Within HSE06 on r2SCAN geometries, an O atom (bonded to 1 In, 1 Ga and 2 Zn; 2.87 Å from the defect) at an O vacancy holding one H (charge +1; as H on metal; the missing O was bonded to 2 In and 1 Ga; nearest metals Ga at 2.0 Å, In at 2.1 Å, In at 2.7 Å, Ga at 3.0 Å and Zn at 3.3 Å) in low-density amorphous InGaZnO₄ (5.53 g/cm³) (remark: such values missed their lab check; a learned potential made the glass; the sign means little, as η is near 1) is found to have a quadrupole coupling C_Q of ¹⁷O of 3.17 MHz.